First-principles data

According to r2SCAN, MnPt7 [I4/mmm, tetragonal] has a net spin moment of 0.7 μB/atom.
According to r2SCAN, MnFe4Pt3Co4 [Pmmm, orthorhombic] has a net spin moment of 2.0 μB/atom.
According to r2SCAN, Mn7Pd9 [I4/mmm, tetragonal] (remark: not the ground state) has a net spin moment of 2.0 μB/atom.
At the optB88-vdW level, Pb2RuTaO6 [P4/mmm, tetragonal] (biaxial ε∥ = +2%, (110) plane) shows a net spin moment of 0.1 μB/atom.